Computed values

Q: What does DFT-HSE06 give for interstitial silicon in β-N4Si3 in #176 (net spin 0 μB at charge -2 and 1 μB at charge -3)?
A: The trap level Et − Ev (2−/3−) is 4.92 eV and the trap depth Ec − Et (2−/3−) is 0.84 eV.

Task: estimate the DD-r²SCAN result for an iridium interstitial in 4H-CSi in #186 (net spin 0 μB at charge +3 and 1 μB at charge +2) (remark: one charge is never the lowest (negative U)).
Answer: trap level Et − Ev (3+/2+) 1.38 eV and trap depth Ec − Et (3+/2+) 2.12 eV

Q: What does r²SCAN+rVV10 give for N adatom on freestanding monolayer 1T-SnS2 (remark: the same atoms are lower as another defect; such values missed their lab check)?
A: The trap level Et − Ev (2+/+) is -0.26 eV, the trap depth Ec − Et (2+/+) is 2.21 eV, the ε(+2/+1) vs. vacuum is -7.37 eV, the trap level Et − Ev (+/0) is 0.57 eV, the trap depth Ec − Et (+/0) is 1.38 eV and the ε(+1/0) vs. vacuum is -6.54 eV.

Q: What does DD-RSH-CAM give for a gold interstitial in GaInO4Zn in #160 (remark: a lower state may be missing; the guest may have taken a host atom's site; spin-orbit coupling matters here, and is left out; less sure for a partly filled d or f shell; the host's gap may be too wide; this method missed its lab check)?
A: The trap level Et − Ev (3+/+) is 1.93 eV and the trap depth Ec − Et (3+/+) is 2.53 eV.